Computed values

PtNi5Al6 (Cmmm, #65), neutral Ni vacancy defect (site 2 of 3), supercell of 36 atoms by DFT-HSE06 -> density of states within about 0.4 eV of the Fermi level 0.298 states/eV per atom
plutonium triiodide (Cmcm, #63) by rVV10 (remark: doubtful) -> density of states within about 0.4 eV of the Fermi level 1.297 states/eV per atom, spin polarisation near the Fermi level 99.32 %
Co3Al3Si (R-3m, #166) by DFT-HSE06 -> density of states within about 0.4 eV of the Fermi level 0.255 states/eV per atom, spin polarisation near the Fermi level 22.19 %, largest spin moment on one atom 0.656 μB
WTi2SiC4 (Pm), neutral W vacancy (site 2 of 2), 32-atom cell by DFT-HSE06 -> density of states within about 0.4 eV of the Fermi level 0.217 states/eV per atom
TiPd5Sb (P4/mmm, #123), neutral Pd-on-Sb antisite, supercell of 28 atoms by DFT-r2SCAN -> density of states within about 0.4 eV of the Fermi level 0.268 states/eV per atom
niobium diselenide (P63/mmc, #194), S at the Se position (site 2 of 2), 1 out of 32 by HSE12s (remark: doubtful: the cells may differ in a second way, such as a distortion that only some of them made, so their differences needn't come from the stated change) -> density of states within about 0.4 eV of the Fermi level 0.482 states/eV per atom
ZrMoAl6 (P4/mmm) by r2SCAN+D3(BJ) -> density of states within about 0.4 eV of the Fermi level 0.316 states/eV per atom
La2AgCu3As4 (P-4m2) by HSEsol -> density of states within about 0.4 eV of the Fermi level 0.132 states/eV per atom
antiperovskite La3AlN (Pm-3m), Ge substituting for Al, 1 in 8 by DFT-PBEsol -> density of states within about 0.4 eV of the Fermi level 0.578 states/eV per atom
MgScNi4 (F-43m), Zn substituting for Ni, 1 in 16 by r2SCAN+rVV10 -> density of states within about 0.4 eV of the Fermi level 0.734 states/eV per atom
HfFe4Pd (F-43m, #216) by DFT-PBEsol -> density of states within about 0.4 eV of the Fermi level 1.027 states/eV per atom, spin polarisation near the Fermi level -23.38 %, largest spin moment on one atom 1.942 μB
Hf2TiTaN (P4/mmm, #123), neutral Hf-on-Ta antisite, supercell of 30 atoms by r2SCAN+SOC -> density of states within about 0.4 eV of the Fermi level 0.686 states/eV per atom
Zr3C2Sn MAX phase, neutral Zr vacancy defect (3-fold site), supercell of 36 atoms by DFT-r2SCAN -> density of states within about 0.4 eV of the Fermi level 0.268 states/eV per atom
Nb4WGe3 (C2/c, #15), neutral Ge vacancy defect (next to 8 Nb and 2 W), supercell of 32 atoms by DFT-HSE06 -> density of states within about 0.4 eV of the Fermi level 0.434 states/eV per atom
La3YSc4Pt8 (I4/mmm, #139) by DFT-r2SCAN -> density of states within about 0.4 eV of the Fermi level 0.669 states/eV per atom
Ni2CuAgInSn (Amm2, #38) by DFT-r2SCAN -> density of states within about 0.4 eV of the Fermi level 0.460 states/eV per atom, energy of mixing from Ni2CuAgIn2 and Ni2CuAgSn2 in the Amm2 structure -21.30 meV/atom